Calculated properties

* Si(111) with 100% of its topmost atoms present as Si–H (one H each), band of the umbrella of CH3 bonded to N (mixed with the antisymmetric deformation of CH3 bonded to N; 3 modes per cell) at the reacting site after the step Si-H* + Hf(NEtMe)4 → Si-Hf(NEtMe)3* + HNEtMe, cell area 1.2 nm²: rev-vdW-DF2 (remark: the product may have lower forms) intensity-weighted band center in the harmonic approximation 1402 1/cm
* a-SiO₂ surface at a coverage of 4.1 OH/nm², band of the O-H stretch of hydrogen-bonded OH bonded to Si (one mode per cell) at the reacting site before the step O-H* + O-Hf(NEtMe)3* → (O)2Hf(NEtMe)2* + HNEtMe (earlier: Hf(NEtMe)4 binds at O-H and loses NEtMe as HNEtMe), cell area 1.5 nm²: DFT-PBEsol (remark: such values missed their lab check in r2SCAN+rVV10; one small patch, and a learned potential made the glass) harmonic frequency 2784 1/cm